First-principles data

r2SCAN predicts that interstitial molybdenum in MoSi2 [I4/mmm, tetragonal] (remark: this method missed its lab check on diffusion in compounds; its lowest form is Mo on Si's site plus Si interstitial; a lower path may exist; may not be converged with the cell's size) has an activation energy of diffusion, formation plus migration (in the basal plane, stoichiometric crystal at 300 °C) of 10.12 eV and an activation energy of diffusion, formation plus migration (along c, stoichiometric crystal at 300 °C) of 11.58 eV.